DFT results

- pair of neutral In and Ba atoms in vacuum, lowest electronic state found, relative to the separate atoms: scalar-relativistic ωB97M-V (remark: not checked against measurements) E_int at R = 0.8 Å 758.2 eV, E_int at R = 0.9 Å 480.2 eV, E_int at R = 1 Å 306.2 eV, E_int at R = 1.1 Å 199.4 eV, E_int at R = 1.2 Å 133.5 eV, E_int at R = 1.3 Å 91.71 eV
- AlI3 + RhCl3 → AlClI3 + RhCl2 reaction with all species adsorbed on Al/Rh-terminated RhAl(110): rev-vdW-DF2 (remark: close to its periodic image, so may depend on the cell's size; further bonds break past the saddle) d_TS(Rh-Cl), breaking bond 2.89 Å, Al–Cl distance in the transition state, forming bond 3.21 Å, absolute value of the transition-state imaginary frequency, frozen slab 13 cm-1, net Bader charge of the adsorbate at the transition state -1.68 e, ΔZPE‡ (forward) 0.00 eV
- the reaction SiH2N(CH3)2* → N(CH3)2* + SiH2* on Sc/Si-terminated ScSi(010) (axes c < a < b): harmonic transition-state theory on RPBE//rev-vdW-DF2 (remark: the program warned about an electronic state; no saddle, as the path falls straight to the products) log10 k_f(200 °C) in s⁻¹ 9.8, log10 k_f(300 °C) in s⁻¹ 10.3, log10 k_f(400 °C) in s⁻¹ 10.7, lg(k_rev/s⁻¹) at 300 °C, site-normalised, unit coverages 7.7
- the second transition state in the aqueous cleavage of the Si-Ge bond of Si(OH)3-GeH3 (a cluster model of SiGe) by water, 3 further explicit waters, in pure water, associative path; at this point: Si-Ge breaks and H transfer: ωB97M-V/SMD//B3LYP-D4 Wiberg bond index of the Si–Ge bond to the leaving group 0.37, IAO charge on the central Si atom 1.80 e, leaving-germanium IAO charge -0.28 e
- elementary step *AlF → *Al + *F on Ir(111): optB88-vdW//rev-vdW-DF2 (remark: the same calculation in rev-vdW-DF2 missed its lab check) energy barrier for the surface reaction from the adsorbed initial state 2.53 eV, E_a,app (from the gas-phase reactant) -0.81 eV
- amorphous In2O3 (a-In2O3), O atom (of those within 4 Å) whose 1s level changes most at an O vacancy (charge 0): LAK with a full core hole on r²SCAN geometries (remark: such values missed their lab check; a learned potential made the glass; most sites may ionize in a larger cell; some sites aren't minima in HSE06; some sites include a lasting rearrangement of the glass) 12-site average of the O K-shell photoabsorption threshold E_th (0.25 Mb crossing, 1 eV smearing, calibrated to the experimental ZnO peak position) 530.97 eV, oxygen K-edge X-ray absorption threshold, lowest of 12 sites, taken where the cross section reaches 0.25 Mb with 1 eV broadening and calibration against the measured peak of ZnO 530.27 eV, upper end of the range of oxygen K-edge onsets across 12 sites (defined at 0.25 Mb, 1 eV spectral broadening, energy axis calibrated with the measured ZnO peak) 531.53 eV, 1σ scatter of the O K-edge XAS onset over 12 sites 0.37 eV, mean O K-edge absorption onset over the 5 sites bonded to 3 In (cross-section threshold 0.25 Mb, 1 eV broadening, calibrated to the measured ZnO peak) 530.82 eV, mean O K-edge absorption onset over the 7 sites bonded to 4 In (cross-section threshold 0.25 Mb, 1 eV broadening, calibrated to the measured ZnO peak) 531.07 eV
- reaction Ta((CH3)3CN)(CH3NCH2)(N(CH3)2)2* → Ta((CH3)3CN)(N(CH3)2)2* + CH3NCH2* on Si-terminated TaSi2(10-12): RPBE//rev-vdW-DF2 (remark: this method puts whole depositions too far uphill) reaction energy for separately adsorbed reactants and products -0.74 eV
- vapor-phase elimination of atomic O from PbO2 to give PbO: PBE0-D3(BJ)//ωB97X-D3(BJ) (remark: not checked against measurements) bond dissociation energy at 0 K 1.65 eV
- gas-phase reaction TaBr5 + NH3 → TaBr4(NH2) + HBr: transition-state theory on ωB97M-V//PBE0-D3(BJ) (remark: not checked against measurements; the barrier from the reactants' complex may be much higher) log10(k′/s⁻¹), with k′ the pseudo-first-order rate constant at 100 Pa co-reactant and 200 °C -1.0, log10(k′/s⁻¹), with k′ the pseudo-first-order rate constant at 100 Pa co-reactant and 300 °C -0.4, log10(k′/s⁻¹), with k′ the pseudo-first-order rate constant at 100 Pa co-reactant and 400 °C 0.0
- amorphous InGaZnO4 of low density (5.53 g/cm³), O atom (bonded to 1 In, 1 Ga and 1 Zn; 2.65 Å from the defect) at interstitial H (charge -1; as a hydroxyl; nearest metals Zn at 2.4 Å, In at 2.5 Å, In at 2.5 Å, In at 2.6 Å and Ga at 2.9 Å): LAK on r²SCAN geometries (remark: such values missed their lab check; a learned potential made the glass; it may ionize in a larger cell; metals trap two of the electrons, and in HSE06 such forms are almost never as stable as charge +1) ¹⁷O NMR quadrupolar coupling parameter C_Q 3.93 MHz
- cubic Cl3CsHg (space group Pm-3m), r2SCAN structure: GGA-PBEsol (remark: without dispersion, so weakly bound layers or chains may lie too far apart; its Fermi surface is small, so slight doping could change this greatly; it has a gap, or nearly one, in some functional, so may be no metal) Fermi velocity averaged over the Fermi surface 4.59 ×10⁵ m/s
- layered hexagonal (held flat) Al0.75Sc0.25N with Y on 16.7% of the cation sites, stress-free, one quasi-random Al28Sc12Y8N48 cell: r²SCAN+rVV10 ECN of N 4.2, d_mean(N), bond length 2.042 Å
- LiNbO3-type LiO3Ta, interstitial Cl: HSE r_min(Cl–O), charge state q = +5 1.55 Å, r_min(Cl–Li), charge state q = -1 2.11 Å
- gas-phase dissociative attachment (e + HfCl4(AsH3) → AsH3 + HfCl4⁻): r²SCAN-D4//ωB97X-D3(BJ) (remark: not checked against measurements) thermochemical onset at 0 K -0.87 eV
- gaseous Ti(NH2)2(NMe2)2, name: diamidobis(dimethylamido)titanium: ωB97X-D3(BJ) distance from the Ti centre to the nearest ligand N atom 1.875 Å, longest centre–ligand distance r_max(Ti–N) 1.906 Å, minimum bond angle θ(N–Ti–N) 107 deg, maximum N-Ti-N angle 113 deg
- amorphous In-Ga-Zn-O (In:Ga:Zn = 1:3:2), O atom (bonded to 1 Ga and 3 Zn; 3.66 Å from the defect) at interstitial H (charge +1; as a hydroxyl; nearest metals Zn at 2.2 Å, Zn at 2.4 Å, Ga at 2.4 Å, Zn at 2.5 Å and Zn at 2.5 Å): r²SCAN (remark: not checked against measurements; a learned potential made the glass; without the cell's charged background, about 0.2 eV higher per unit of positive charge; with the core hole its sign may differ) initial-state O 1s core-level shift (CLS) from the mean O binding energy in the defect-free film 0.43 eV, O 1s binding energy shift without final-state effects, relative to the same atom in the absence of the defect 0.03 eV
- clean C54-TiSi2(001), Cl atom (bonded to Si) of intact adsorbed SiHCl3, coverage 0.64 per nm²: PBEsol ΔSCF on r²SCAN+rVV10 geometries (remark: not checked against measurements; the thin slab distorts; the surface is metastable, as it has a lower form; at best metastable, as a reacted form is lower; a charge-transfer final state, so the main line may lie higher) Cl 2p3/2 core-electron binding energy shift (ΔCEBE) relative to Cl bound to Si in an isolated SiHCl3 molecule once the adsorbate-free substrate's work function is added -1.78 eV
- amorphous In-Ga-Zn-O (In:Ga:Zn = 3:1:2), O atom (bonded to 2 In and 2 Zn; 3.95 Å from the defect) at interstitial H (charge +1; as a hydroxyl; nearest metals In at 2.6 Å, In at 2.7 Å, Ga at 2.9 Å, In at 3.0 Å and Ga at 3.1 Å): r²SCAN (remark: not checked against measurements; a learned potential made the glass; without the cell's charged background, about 0.2 eV higher per unit of positive charge; with the core hole its sign may differ) initial-state O 1s core-level shift (CLS) from the mean O binding energy in the defect-free film 0.02 eV, O 1s binding energy shift without final-state effects, relative to the same atom in the absence of the defect 0.11 eV
- amorphous In-Ga-Zn-O (In:Ga:Zn = 2:1:2), O atom (bonded to 1 In, 1 Ga and 1 Zn; 3.19 Å from the defect) at an O vacancy (charge +2; the missing O was bonded to 1 In, 1 Ga and 1 Zn; nearest metals Zn at 2.3 Å, Ga at 2.7 Å, In at 3.0 Å, In at 3.1 Å and Ga at 3.4 Å): r²SCAN (remark: such values missed their lab check; a learned potential made the glass; the sign means little, as η is near 1) ¹⁷O NMR quadrupolar coupling parameter C_Q 5.22 MHz, η (EFG) 0.90
- the aqueous cleavage of the Si-N bond of Si(NHSiH3)2F-NHSiH3 (a cluster model of silicon nitride) by HF2⁻, 3 further explicit waters, etchant at 1 mol/L, associative path: ωB97M-V/SMD//B3LYP-D4 (remark: this method missed its lab check) ΔG of the reactant complex vs. separated reactants (25 °C) 21.1 kJ mol⁻¹, ΔG_TS1 relative to the sum of the isolated reactants (Si–F bond making, T = 25 °C) 37.5 kJ mol⁻¹, G_rel of the 1st intermediate (adduct, T = 25 °C, referenced to separated reactants) 11.1 kJ mol⁻¹, G(TS2, 2 H transfers) − G(separated reactants) at 25 °C 29.6 kJ mol⁻¹, Gibbs free energy of the second intermediate (adduct) relative to the separated reactants at 25 °C -2.4 kJ mol⁻¹, ΔG‡ for Si-N bond cleavage via TS3 measured from the separated reactants at 25 °C 9.7 kJ mol⁻¹
- RhCl(CO)2(a) → RhCl(CO)(a) + CO(a) on the rhodium (211) surface: optB88-vdW//rev-vdW-DF2 (remark: the same calculation in rev-vdW-DF2 missed its lab check; it probably has a faster way to split) energy barrier for the surface reaction from the adsorbed initial state 0.01 eV, E_a,app (from the gas-phase reactant) -4.27 eV
- amorphous Al2O3 bearing 7.2 OH groups per square nanometer, surface Al atom (bonded to 5 O, and to N of the adsorbate; 1.8 Å below the adsorbate-free surface's top heavy atom) beside intact adsorbed NMe3, coverage 0.90 per nm²: r²SCAN+rVV10 (remark: one small patch, and a learned potential made the glass; the surface is metastable, as it has a lower form) d_min(Al–O) 1.83 Å, maximum Al–O bond length 2.23 Å, surface–adsorbate Al–N bond length 2.10 Å
- wurtzite Al0.75Sc0.25N with Y on 12.5% of the cation sites, stress-free, one quasi-random Al30Sc12Y6N48 cell, uniform polarization reversal through the layered hexagonal structure: r²SCAN P_sp (half the switching charge along c) 103.9 μC cm⁻²
- the aqueous oxidation of the Si-Ge bond of SiH2(OH)-Ge(GeH3)3 (a cluster model of SiGe) by peracetic acid, 3 further explicit waters, etchant at 1 mol/L, multistep oxidation: r²SCAN-D4/SMD//B3LYP-D4 (remark: this method missed its lab check; the change with temperature is unreliable; ωB97M-V's barriers for Ge and SiGe are far above those from measured etch rates) log10 of the per-bond transition state theory rate in s⁻¹ at 80 °C in 1 M etchant 2.7
- gas-phase dissociative ionization e⁻ + B(allyl)Cl2 → BCl2 + allyl⁺ + 2 e⁻: r²SCAN-D4//ωB97X-D3(BJ) (remark: not checked against measurements) thermochemical onset at 0 K 11.67 eV
- non-crystalline In-Zn oxide of metal composition In:Zn = 1:2, O atom (of a hydroxyl; neighbours Zn at 1.98 Å (which has 4 O), Zn at 2.10 Å (5 O), Zn at 2.14 Å (5 O); H at 0.986 Å; 0.99 Å from the defect) at interstitial H (charge -1; as a hydroxyl; nearest metals Zn at 2.3 Å, Zn at 2.6 Å, Zn at 2.6 Å, Zn at 2.6 Å and Zn at 2.7 Å): r²SCAN (remark: such values missed their lab check; a learned potential made the glass; it may ionize in a larger cell; metals trap two of the electrons, and in HSE06 such forms are almost never as stable as charge +1; the sign means little, as η is near 1) ¹⁷O NMR quadrupolar coupling parameter C_Q -4.94 MHz, η (EFG) 0.93
- H3PO4-assisted hydrolysis of the Si–O bond in the silicon oxynitride cluster model Si(NHSiH3)(OSiH3)(OH)-OSiH3 in aqueous solution, 3 further explicit waters, etchant at 1 mol/L, an alternative to the lowest path found, associative path: LC-ωPBE-D3(BJ)/SMD//B3LYP-D4 (remark: this method missed its lab check) effective activation Gibbs energy at 25 °C (maximum rise above the lowest preceding minimum, reactants included) 86.4 kJ mol⁻¹
- zinc- and silicon-codoped wurtzite AlN, with 12.5% and 12.5% of cation sites occupied, respectively, stress-free, one quasi-random Al36Zn6Si6N48 cell: LDA (remark: the same calculation in r2SCAN+rVV10 missed its lab check) high-frequency dielectric constant perpendicular to the c axis 4.70, high-frequency dielectric constant parallel to the c axis 4.93
- a-HfO2/a-InGaZnO4 interface with a nearby oxygen vacancy, 1.8 Å into the amorphous HfO2 from interface 1, at a site bonded to 3 Hf: HSE (remark: one site in one model; a charge may be bound only by the small cell) net spin magnetic moment in charge state 0 0.00 μ_B, smallest Hf-Hf interatomic distance across the vacant site (charge state 0) 3.25 Å
- amorphous In-Ga-Zn oxide (In:Ga:Zn = 1:3:6), Zn atom (bonded to 4 O and 1 H; to 4 O without the defect; 2.08 Å from the defect) at interstitial H (charge -1; as H on metal; nearest metals Ga at 1.6 Å, Zn at 2.1 Å, In at 2.7 Å, Zn at 3.2 Å and Ga at 3.3 Å): r²SCAN (remark: such values missed their lab check; a learned potential made the glass; usually not the lowest form at this charge; includes a lasting rearrangement of the glass) ⁶⁷Zn C_Q -23.2 MHz, η (EFG) 0.58
- amorphous SiBCN network in which 8% of the atoms are hydrogen (simulation cell Si28B24N54C8H10), one CH4 molecule, at one cell's lowest site, centred 2.84 Å from the nearest atom of the undisturbed glass, closest contact H to H 2.43 Å, at rest: r²SCAN+rVV10 (remark: the glass is a bond-switching model; for the intact gas, which may also react with the glass) 7th largest harmonic wavenumber of the guest species with the host immobilized 1320 cm-1, 8th largest harmonic wavenumber of the guest species with the host immobilized 1310 cm-1, 9th largest harmonic wavenumber of the guest species with the host immobilized 1300 cm-1, 10th largest harmonic wavenumber of the guest species with the host immobilized 180 cm-1, 11th largest harmonic wavenumber of the guest species with the host immobilized 140 cm-1, 12th largest harmonic wavenumber of the guest species with the host immobilized 110 cm-1
- first transition state in the aqueous oxidation of the Si-Si bond of Si(SiH3)2(OH)-SiH3 (a cluster model of silicon) by H2O2 with F⁻, 3 further explicit waters, etchant at 1 mol/L, its parts already together, multistep oxidation; at this point: Si-O forms and H transfer: ωB97M-V/SMD//B3LYP-D4 Si(central)–Si(leaving) Wiberg index 0.93, IAO charge on the central Si atom 0.47 e, leaving-silicon IAO charge 0.47 e